Computed values

1. ZnZr8N4 (space group I4/m), dilute Cu solute: DFT-r2SCAN ΔH_sol(Cu) 0.11 eV, enthalpy of solution of Cu at saturation 0.51 eV, volume change per Cu solute atom -2.7 Å3, ΔH_sol(saturation) − ΔH_sol(elemental reference) 0.41 eV
2. A15 Nb3Pt (space group Pm-3n), dilute Cu solute: DFT-PBEsol ΔH_sol(Cu) 0.33 eV, enthalpy of solution of Cu at saturation 0.34 eV, volume change per Cu solute atom -2.5 Å3, ΔH_sol(saturation) − ΔH_sol(elemental reference) 0.01 eV
3. tetragonal TiNb4Mo3 (space group No. 99), isolated Cu solute atom: DFT-r2SCAN ΔH_sol(Cu) -0.39 eV, enthalpy of solution of Cu at saturation -0.04 eV, volume change per Cu solute atom -2.7 Å3, ΔH_sol(saturation) − ΔH_sol(elemental reference) 0.35 eV
4. orthorhombic Ru2Rh (space group No. 63), isolated Cu solute atom: DFT-r2SCAN ΔH_sol(Cu) 0.53 eV, enthalpy of solution of Cu at saturation 0.53 eV, volume change per Cu solute atom -1.4 Å3, ΔH_sol(saturation) − ΔH_sol(elemental reference) 0.00 eV
5. monoclinic Ta5Nb2W5 (space group No. 12), isolated Cu solute atom: DFT-r2SCAN ΔH_sol(Cu) 1.06 eV, enthalpy of solution of Cu at saturation 1.09 eV, volume change per Cu solute atom -3.0 Å3, ΔH_sol(saturation) − ΔH_sol(elemental reference) 0.03 eV
6. HfFe3 (space group P63/mmc), dilute Cu solute: DFT-r2SCAN ΔH_sol(Cu) 0.25 eV, enthalpy of solution of Cu at saturation 0.25 eV, volume change per Cu solute atom 0.7 Å3, ΔH_sol(saturation) − ΔH_sol(elemental reference) 0.00 eV
7. TiTa2C2 (space group C2/c), dilute Cu solute: DFT-r2SCAN ΔH_sol(Cu) 2.72 eV, enthalpy of solution of Cu at saturation 2.72 eV, volume change per Cu solute atom -1.9 Å3, ΔH_sol(saturation) − ΔH_sol(elemental reference) 0.00 eV